First-principles data

We ran DFT-r2SCAN on the (0001) surface of Sc4Ir3Zn (space group R-3m) (ending in half a plane of Zn over Sc) and found that its work function Φ is 3.30 eV.

When an Ag antisite on the Cu site in AgCuAl2Se4 (space group I-42m) (in the growth limit that most favours this defect) is calculated with r2SCAN with HSE06 band edges, the defect formation energy of the 0 charge state for EF at the valence band edge is 0.17 eV.

We ran r2SCAN with HSE06 band edges on N replacing O in AlVO4 (space group I-4) (in the growth limit that most favours this defect) and found that its defect formation energy of the +1 charge state for EF at the valence band edge is 3.41 eV, its defect formation energy of the 0 charge state for EF at the valence band edge is 4.67 eV and its defect formation energy of the -1 charge state for EF at the valence band edge is 7.62 eV.

When Ba3Mn2PtO9 (10-11) (space group R-3m) (half a layer of BaO termination above Ba, from the bulk band edges) is calculated with DFT-HSE06, the E_vac − E_CBM is 1.85 eV.